Simulation summary

[r²SCAN+rVV10] CdGeI₄ in C2/m: shear modulus (Hill average) = 9.23 GPa, Young's modulus (Hill average) = 23.60 GPa, Poisson's ratio (Hill average) = 0.278
[HSEsol] LuSi2 in I41/amd: density of states within about 0.2 eV of the Fermi level = 0.255 states/eV per atom